Computed values

crystal & symmetry & theory & calculated energy gap [eV] \\
\hline
La2BrCl2 & C2/m & HSEsol & 0.76 \\
tetragonal Cs$_{2}$GeI$_{4}$Br$_{2}$ & I4/mmm & HSE06 & 0.29 \\
orthorhombic sodium palladium selenide Na$_{2}$PdSe$_{2}$ & Cmc2$_{1}$ & HSE06 & 1.55 \\
ScMoI2Br4 & Pmma & r2SCAN+U+rVV10 & 1.40 \\